Computed values

SevenNet-l3i5 (machine-learned potential) predicts that Au2 Cu1 Pd1 Pt2 Ti2 (#115) (superlattice, 1/1 stacking) has a polycrystalline shear modulus in the Voigt-Reuss-Hill approximation of 41.04 GPa, a VRH Young's modulus of 114.2 GPa, a ν<sub>H</sub> of 0.392, a longitudinal wave velocity of the polycrystalline aggregate of 4.070 km/s, an aggregate shear-wave velocity V<sub>S</sub> of 1.717 km/s and a Debye temperature from elastic wave velocities of 231.1 K.
hybrid DFT (HSE06) gives Cr1 Li2 Se4 Ti1 (#10) a largest atomic spin magnetic moment of 3.196 Bohr magnetons.